Computed values

Cu₂GaSc (P6₃/mmc) was studied in r²SCAN, where its number of electrons in occupied 3d states per Sc atom equals 1.9, its normalized first moment of the occupied Sc 3d projected density of states about EF equals -2.18 eV, its number of electrons in occupied 3d states per Cu atom equals 9.7, its normalized first moment of the occupied Cu 3d projected density of states about EF equals -3.54 eV, its number of electrons in occupied 4s states per Ga atom equals 1.3 and its normalized first moment of the occupied Ga 4s projected density of states about EF equals -6.92 eV.

Within r2SCAN shifted to the HSE06 gap, BaH₃NaPt (P6₃/mmc) is found to have a calculated E_onset − Eg of 0.75 eV, a photon energy at which the direct absorption coefficient reaches 10 μm⁻¹ of 2.71 eV, a coefficient of direct absorption for 589 nm light of 0.00 per μm and a limiting efficiency of a 0.5-micrometre-thick solar cell based on the direct absorption spectrum of 7.5 %.

Within r²SCAN, Y4PTeS2 (P2/m) is found to have a R at λ = 450 nm of 21 %, a R at λ = 550 nm of 22 %, a R at λ = 633 nm of 44 % and a R at λ = 650 nm of 48 %.

Within r²SCAN, H₃NaO₃Zn (P4₂bc) is found to have an electric field gradient (EFG) Vzz at sodium nuclei of 0.69 ×10²¹ V/m², a (Vxx − Vyy)/Vzz at the Na site of 0.23, a Na quadrupolar coupling magnitude of 1.74 MHz, a highest-frequency Na NQR line of 0.877 MHz, an electric field gradient (EFG) Vzz at zinc nuclei of -3.46 ×10²¹ V/m² and a (Vxx − Vyy)/Vzz at the Zn site of 0.96.